Ir(111) bearing 3.9 terrace F per nm², etch step *IrF + *F → IrF2(g) (the Ir is an adatom, and takes F from the terrace), 1.02 nm^2 surface supercell / r2SCAN+rVV10 (remark: a structure isn't fully relaxed) / Ir-F separation at the saddle point (bond formed in the reaction): 2.14 Å / minimum possible magnitude of the TS imaginary frequency: 39 1/cm